First-principles data

Compound; Functional; E_seg (bulk → site) [eV]; Electron SBH shift [eV]
B for Ge in plane 1 (site 5, with 4 Ti and 2 Ge as neighbours) at a contact of amorphous Ti0.50(Si,Ge)0.50 on Si0.5Ge0.5, wide sample 9; HSE06+SOC; 0.23; 0.083
P substituting for Si in atomic layer 1 (site 1, coordinated by 2 Ti, 1 Ge and 3 Si) in sample 4 of an amorphous Ti₀.₅₀(Si,Ge)0.50 contact on Si₀.₅Ge₀.₅; HSE06 (unrelaxed, k points: 2); -0.71; -0.088